DFT results

Task: estimate the PBEsol ΔSCF on r2SCAN+rVV10 geometries result for an F atom (in F2N; bonded to N; one of 2 alike) of reacted NF3 (split into F2N (on Ge) and F (on Ge)) on (2×1)-reconstructed Ge(100) surface with each dimer atom capped by one H (surface coverage 0.78 nm⁻²) (remark: not checked against measurements; other products may be lower; less sure, as electrons probably drifted into a level that the hole pulls down).
Answer: F 1s binding energy minus that of F bonded to N in gaseous NF$_3$ -4.35 eV

Task: estimate the r2SCAN ΔSCF on r2SCAN+rVV10 geometries result for an F atom (bonded to Si, and to Zr of the surface; F-Si 1.67 Å, F-surface Zr 2.35 Å) of intact adsorbed SiF4 on bare m-ZrO$_2$($\bar{1}$11) surface (surface coverage 0.75 nm⁻²) (remark: not checked against measurements; at best metastable, as a reacted form is lower).
Answer: F 1s binding energy minus that of F bonded to Si in gaseous SiF$_4$ -2.73 eV, initial-state contribution to the fluorine 1s chemical shift from fluorine bonded to silicon in SiF$_4$ vapour -0.61 eV and final-state effect on the F 1s core-electron binding energy shift from F bonded to Si in gaseous SiF$_4$ -2.12 eV